Computed values

* ordered In₀.₂Al₀.₈Sb (space group #44), biaxially strained by +3% in the (001) plane: r²SCAN longest center-to-vertex distance in the In coordination polyhedron 2.857 angstrom, ε_⊥ (normal to the (001) plane) -2.965 %